Calculated properties

Q: What does PET-MAD-S 1.6 (machine-learned potential) give for Cd2KRbCl4Br2 in No. 139 (remark: doubtful: the cell and its end members may not have kept one structure)?
A: The enthalpy of mixing ΔH_mix from the P4/mmm end members KCdCl2Br and RbCdCl2Br is 0.128 meV atom⁻¹.